We ran r2SCAN on Y4NiRh2 (R-3m) and found that its energy of formation is -0.61 eV per atom.
We ran r2SCAN on Ba2Bi6O27SrTa6 (Immm, #71) and found that its quadrupole coupling size (Sr) is 15.0 MHz and its highest NQR line (Sr) is 2.43 MHz.
When Cs2SeSnTe2 (C2/m, #12) is calculated with r2SCAN+rVV10, the energy of formation is -0.96 eV per atom.
We ran r2SCAN on ZrMnPd14 intermetallic (P4/mmm, #123) and found that its volume is 15.2 Å³ per atom.
We ran r2SCAN on TaNbMoFe intermetallic (F-43m, #216) and found that its states at the Fermi level per eV per atom of its element (Ta 5d) is 0.32, its states at the Fermi level per eV per atom of its element (Nb 4d) is 0.35, its states at the Fermi level per eV per atom of its element (Mo 4d) is 0.40 and its states at the Fermi level per eV per atom of its element (Fe 3d) is 0.54.
When AgAu3InGa intermetallic (P21/m, #11) is calculated with r2SCAN, the mean Bader basin volume (Ag) is 17.3 Å³, the mean Bader basin volume (Au) is 20.6 Å³, the mean Bader basin volume (In) is 16.9 Å³ and the mean Bader basin volume (Ga) is 13.3 Å³.
We ran r2SCAN on the calcium platinum silicide CaPt5Si3 (Cmcm, #63) and found that its reflectance (450 nm) is 45 %, its reflectance (550 nm) is 48 %, its reflectance (633 nm) is 52 % and its reflectance (650 nm) is 51 %.
When the lanthanum rhodium antimonide La3Rh4Sb4 (Immm, #71) is calculated with r2SCAN, the calculated band gap is 0.00 eV.
We ran r2SCAN on GeV2S4 (C2/m) and found that its quadrupole coupling size (V) is 3.13 MHz and its highest NQR line (V) is 0.662 MHz.
When PdPt2Ga2 intermetallic (C2/m, #12) is calculated with r2SCAN, the width of hyperbolic range is 0.00 eV and the mean interband ε2 from 800 to 2500 nm is 29.
We ran r2SCAN on CaNi3ZnC (P6/mmm) and found that its interband ε2 (3 eV) is 9.3 and its interband ε2 (5 eV) is 6.3.
When the rubidium cobalt chromium telluride RbCoCrTe3 (P21/m, #11) is calculated with r2SCAN+rVV10, the quadrupole coupling size (Co) is 29.3 MHz, the highest NQR line (Co) is 6.16 MHz, the field gradient Vzz (Cr) is 0.60 ×10²¹ V/m², the field gradient's asymmetry (Cr) is 0.22, the quadrupole coupling size (Cr) is 2.17 MHz and the highest NQR line (Cr) is 1.10 MHz.